Computed values

With r²SCAN, we obtain for tungsten titanium oxide (WTiO<sub>4</sub>) (#119) (biaxially strained by -1.5% in the (001) plane) a near-Fermi-level density of states (DOS, window half-width ≈ 0.2 eV) of 0.264 states/eV per atom, a strain energy per atom of 12.34 meV/atom and a mean in-plane stress σ<sub>∥</sub> (positive = tensile) of -12.15 GPa.

Calculations on W3MoSe8 (Imm2) (+0.5% biaxial strain in the (001) plane) with r²SCAN+rVV10 yield a calculated energy band gap of 0.94 eV.